First-principles data

silicon (100)-(2×1) with a single hydrogen on each dimer atom, etch step (*Si)2SiF2 + HF(g) + HF(g) → (*Si)SiF3 + *SiH + HF(g) (HF breaking the Si-Si back bond, with a second HF as the proton's relay; once the site has reacted with 1 HF), 1.18 nm² cell
functional: r2SCAN+rVV10
remark: other bonds change too
length of the newly formed Si-F bond in the product: 1.59 Å
length of the newly formed Si-H bond in the product: 1.49 Å